FeTi2O5 (Cmcm) by PBEsol+DMFT -> maximum PM-phase persistent d-shell moment 3.819 Bohr magnetons, largest equal-time local magnetic moment of any d shell 3.851 Bohr magnetons
PdRuZr₂ (P4/mmm), Co substituting for Ru (Co(Ru)), 1 in 8 by PBEsol+DMFT -> maximum PM-phase persistent d-shell moment 0.944 Bohr magnetons, largest equal-time local magnetic moment of any d shell 1.626 Bohr magnetons
CsCl-type InRh by PBEsol+DMFT -> maximum PM-phase persistent d-shell moment 0.081 Bohr magnetons, largest equal-time local magnetic moment of any d shell 1.143 Bohr magnetons
PdRhY₂ (P4/mmm), Li substituting for Pd (Li(Pd)), 1 in 8 by PBEsol+DMFT -> maximum PM-phase persistent d-shell moment 0.073 Bohr magnetons, largest equal-time local magnetic moment of any d shell 1.187 Bohr magnetons
MnSr₂Si₂O₇ melilite, neutral Si vacancy defect (Vac(Si)), 48-atom cell by PBEsol+DMFT -> maximum PM-phase persistent d-shell moment 3.888 Bohr magnetons, largest equal-time local magnetic moment of any d shell 3.972 Bohr magnetons
delafossite copper gallium oxide, vanadium substituting for Ga, 25% V by PBEsol+DMFT -> maximum PM-phase persistent d-shell moment 2.866 Bohr magnetons, largest equal-time local magnetic moment of any d shell 2.994 Bohr magnetons
RhMnTe(110) (F4̄3m), 6.4 Å film by PBEsol+DMFT -> maximum PM-phase persistent d-shell moment 4.056 Bohr magnetons, largest equal-time local magnetic moment of any d shell 4.141 Bohr magnetons
SnNb₂Hf (P2₁/m) by PBEsol+DMFT -> maximum PM-phase persistent d-shell moment 0.121 Bohr magnetons, largest equal-time local magnetic moment of any d shell 1.740 Bohr magnetons, ratio of the quasiparticle effective mass to the band mass 1.084
In₅NiY₃ (P6̄2m) by PBEsol+DMFT -> maximum PM-phase persistent d-shell moment 0.044 Bohr magnetons, largest equal-time local magnetic moment of any d shell 1.005 Bohr magnetons, ratio of the quasiparticle effective mass to the band mass 1.036
Ni₂MgO₄ (C2/m) by PBEsol+DMFT -> maximum PM-phase persistent d-shell moment 1.632 Bohr magnetons, largest equal-time local magnetic moment of any d shell 1.752 Bohr magnetons
Co₄LaCa (F4̄3m), Sr substituting for Ca (Sr(Ca)), 1 in 4 by PBEsol+DMFT -> maximum PM-phase persistent d-shell moment 0.538 Bohr magnetons, largest equal-time local magnetic moment of any d shell 1.499 Bohr magnetons
AuCuO₂ (P6₃/mmc), N substituting for O (N(O)), 1 in 16 by PBEsol+DMFT -> maximum PM-phase persistent d-shell moment 0.740 Bohr magnetons, largest equal-time local magnetic moment of any d shell 1.011 Bohr magnetons
nickel disilicide (Fm3̄m), Be substituting for Ni (Be(Ni)), 1 in 8 by PBEsol+DMFT -> maximum PM-phase persistent d-shell moment 0.034 Bohr magnetons, largest equal-time local magnetic moment of any d shell 0.972 Bohr magnetons
L12 FePt3 (Pm-3m), Sc substituting for Pt, 1 in 24 by PBEsol+DMFT (remark: not the ground state) -> maximum PM-phase persistent d-shell moment 2.832 Bohr magnetons, largest equal-time local magnetic moment of any d shell 2.985 Bohr magnetons
Ni6CoCu2In6 (R-3) by PBEsol+DMFT -> maximum PM-phase persistent d-shell moment 1.722 Bohr magnetons, largest equal-time local magnetic moment of any d shell 1.902 Bohr magnetons
Al₂Co₃Ti(110) (P4/mmm), 8.2 Å film by PBEsol+DMFT -> maximum PM-phase persistent d-shell moment 0.247 Bohr magnetons, largest equal-time local magnetic moment of any d shell 1.609 Bohr magnetons, ratio of the quasiparticle effective mass to the band mass 1.377
Cr₅S₈ (C2/m), neutral N interstitial defect (Nᵢ), 26-atom cell by PBEsol+DMFT (remark: not the ground state) -> maximum PM-phase persistent d-shell moment 2.885 Bohr magnetons, largest equal-time local magnetic moment of any d shell 3.161 Bohr magnetons
AlCuCo (F4̄3m), Li substituting for Cu (Li(Cu)), 1 in 16 by PBEsol+DMFT -> maximum PM-phase persistent d-shell moment 0.697 Bohr magnetons, largest equal-time local magnetic moment of any d shell 1.550 Bohr magnetons
Co₆Fe₃Y₂Lu (R3̄m) by PBEsol+DMFT -> maximum PM-phase persistent d-shell moment 1.993 Bohr magnetons, largest equal-time local magnetic moment of any d shell 2.427 Bohr magnetons
CoCaSb₂(100) (P4/nmm), 8.5 Å film by PBEsol+DMFT -> maximum PM-phase persistent d-shell moment 0.773 Bohr magnetons, largest equal-time local magnetic moment of any d shell 1.536 Bohr magnetons, ratio of the quasiparticle effective mass to the band mass 1.794
MoS₂Cl₃ (P2₁/c), neutral Cl vacancy defect (Vac(Cl)) (site 2 of 3), 24-atom cell by PBEsol+DMFT -> maximum PM-phase persistent d-shell moment 0.987 Bohr magnetons, largest equal-time local magnetic moment of any d shell 1.844 Bohr magnetons
beta-indium monoselenide (P6₃/mmc), Ru substituting for In (Ru(In)), 1 in 16 by PBEsol+DMFT -> maximum PM-phase persistent d-shell moment 0.437 Bohr magnetons, largest equal-time local magnetic moment of any d shell 1.539 Bohr magnetons
In₃Fe (P4₂/mnm) by PBEsol+DMFT -> maximum PM-phase persistent d-shell moment 0.409 Bohr magnetons, largest equal-time local magnetic moment of any d shell 1.830 Bohr magnetons
AgTi₂ (I4/mmm) by PBEsol+DMFT -> maximum PM-phase persistent d-shell moment 0.110 Bohr magnetons, largest equal-time local magnetic moment of any d shell 1.681 Bohr magnetons